| Crystal | System | Method | Remark | Result |
|---|---|---|---|---|
| P at the Cu(111)/C-terminated 3C-SiC(-1-1-1) coincidence interface | one solute atom per 0.72 nm², matched at 13:9 surface cells, rotated by 13.9°, SiC strained by -1.4% and -1.4% | r2SCAN meta-GGA | not checked against measurements; an idealized interface, with no sites tried inside the SiC | E_seg,FS (solute, bulk Cu substitutional site to Cu fracture surface, negative if bound) -1.01 eV |
| beryllium impurity at the CSL Σ5 (310)[001] symmetric tilt boundary in fcc copper | one solute atom per 0.81 nm² | r2SCAN meta-GGA | not checked against measurements | surface binding energy of the solute relative to a substitutional site in bulk Cu, negative for binding, at the most stable site on either fracture surface -0.05 eV |